## GaAl5P6 (#21), Se_P (next to 4 Al), 1-in-12 replacement
PBE results
unit-cell parameter a: 5.526 Å
b lattice parameter: 16.45 Å
c: 5.545 Å
mean dopant-site bond length (CN = 4): 2.544 Å
change in average atomic volume: 0.655 %

## NbSiC2 (#186)
rVV10 results
DOS near EF (about ±0.4 eV): 0.405 states/eV per atom

## HfZrTi2O8 (#8), neutral V_Ti (site 1 of 2), 36-atom supercell, elemental reference states
MACE-MPA-0+D3(BJ) (machine-learned potential) results
formation enthalpy: 14.2 eV

## In2AlPAs2 (010) surface (#8), 8.3 Å thick
LDA results
E_surf: 0.8 J m⁻²

## Pt10AuAlAs2 (#47)
PET-MAD-S 1.6 (machine-learned potential) results
incompressibility: 189 GPa

## In3GaP3As (#1)
r²SCAN results
unit-cell parameter a: 4.124 Å
b lattice parameter: 7.148 Å
c: 7.918 Å
mass per unit volume: 4.837 g/cm³
average distance from each atom to its closest neighbor: 2.473 Å
average bond length from In to its 4 closest atoms: 2.562 Å

## InAl3C3 (#187), N_C (4-fold site), 1-in-12 replacement
PBEsol results
DOS near EF (about ±0.4 eV): 0.226 states/eV per atom

## Pd (311) surface, 10.5 Å thick
optB88-vdW results
DOS near EF (about ±0.2 eV): 2.065 states/eV per atom

## TiNbO4 (010) surface (#65), 13.5 Å thick
PBEsol results
work function φ: 4.4 eV

## SiC (P63/mmc), (10-10) surface, 12.5 Å film
PBE+D3(BJ) results
work function φ: 5.9 eV
measured: SiC (alpha, P63mc): work function 4.6 eV (300 K)

## MnVO4 (#65), Pt_Mn, 1-in-4 replacement
LDA results
unit-cell parameter a: 6.273 Å
b lattice parameter: 6.315 Å
c: 2.817 Å
mean dopant-site bond length (CN = 6): 1.971 Å
change in average atomic volume: 2.632 %

## GeBi2Te4 (#166), 2D sheet, 1-layer-thick film
rev-vdW-DF2 results
cleaving energy: 0.3 J m⁻²

## β-Si3N4 (0001) surface, 4.4 Å thick
PBE+D3 results
ionisation energy: 5.8 eV

## omega-Zr (#191), Ti_Zr (11-fold site), x_Ti = 2.78%
LDA results
unit-cell parameter a: 4.915 Å
c: 3.071 Å
mean dopant-site bond length (CN = 11): 3.055 Å
change in average atomic volume: -0.681 %

## ZnS (001) surface (#136), 11.4 Å thick
r²SCAN results
electron affinity: 3.3 eV
measured: ZnS (phase not stated): electron affinity 3.9 eV (300 K)

## CdPbSeTe (11-20) surface (#156), 9.2 Å thick
PBE results
E_surf: 0.1 J m⁻²

## CGeSi6 (#156), In_Ge, 1-in-4 replacement
PBE results
energy of substitution: 1.2 eV

## LiZn (Pm-3m), (110) surface, 4.3 Å film
PBEsol results
DOS near EF (about ±0.2 eV): 0.571 states/eV per atom

## Rh2O3 (R-3c), (0001) surface, 7.0 Å film
revTPSS results
ionisation energy: 4.8 eV

## Sr2NBr (#166), C_N, 1-in-7 replacement
HSE06@PBE results
calculated largest Eg near the Fermi energy: 1.393 eV
calculated gap between the highest occupied and lowest unoccupied levels: 1.393 eV
M_tot per cell: 1 μB
max. atomic spin moment ms: 0.198 μB

## CsI (Fm-3m), (001) surface, 3.8 Å film
PBEsol results
electron affinity: 1.4 eV
measured: CsI (Pm-3m): electron affinity 0.1 eV

## TiMoN2 (P-3m1)
PBEsol results
unit-cell parameter a: 2.833 Å
c: 5.531 Å

## rutile GeO2, neutral V_Ge, periodic cell with 24 atoms
LDA results
remark: doubtful: the moment doesn't fit the electron count, so bands are partly filled on this k-mesh
calculated largest Eg near the Fermi energy: 1.193 eV
calculated gap between the highest occupied and lowest unoccupied levels: 0.000 eV
measured: undoped GeO2 (rutile, P42/mnm): band gap 4.68 eV

## hexagonal NbSi2 (0001) surface, 8.8 Å thick
PW91 results
DOS near EF (about ±0.2 eV): 0.770 states/eV per atom

## Cd4SSeTe2 (#160)
Stillinger-Weber (force field) results
isotropic shear modulus μ (Hill approximation): 25.10 GPa
Young's modulus (Voigt–Reuss–Hill average): 64.15 GPa
c11: 81.96 GPa
c12: 31.10 GPa
c13: 29.35 GPa
c33: 90.27 GPa

## PtIn2 (#225), Sn_In, 1-in-16 replacement
PBEsol results
energy of substitution: -0.1 eV

## InGaPSb (Pm)
PBEsol results
formation energy per atom: -0.1 eV/atom

## HfTiSiGeO8 (#119)
WC results
calculated band gap: 2.8 eV

## Mo2C (010) surface (#60), 6.1 Å thick
BLYP results
work function φ: 3.5 eV
measured: Mo2C (phase not stated): work function 4.74 eV

## SrAl2Si2 (11-20) surface (#164), 8.4 Å thick
PBE+D4 results
calculated band gap: 0.4 eV

## Ti2Ni2In (100) surface (#136), 3.4 Å thick
PBEsol results
E_surf: 2.1 J m⁻²

## HfSiO4 (110) surface (#141), 7.0 Å thick
PBEsol results
electron affinity: 3.6 eV